Computed values

Compound & Symmetry & Method & Result \\
\hline
CaGeTe2 & P4/mmm & r2SCAN & mean atomic volume 29.9 A^3/atom \\
Na$_5$GaGe$_2$ & Ibam, No. 72 & r2SCAN & magnetic moment 0.00 Bohr magnetons per atom \\
MgFe$_2$Mo$_2$O$_8$Cl$_2$(001) surface & C2/m, No. 12 & r2SCAN & surface energy per unit area 0.37 J m⁻² \\
Ta$_2$N & P$\bar{3}$1m, No. 162 & r2SCAN & charge-current spin polarization P$_j$ (majority spin positive) 0.00 %; smallest principal value of the plasma frequency tensor 3.25 eV; ħω_p (largest principal component) 5.17 eV; ρ$_{0λ}$ 16.7 10⁻¹⁶ Ω m²; best-axis resistivity scaling figure of merit ρ$_0$ × λ 10.3 10⁻¹⁶ Ω m²; ρ$_{0λ}$ along the worst transport axis 24.1 10⁻¹⁶ Ω m² \\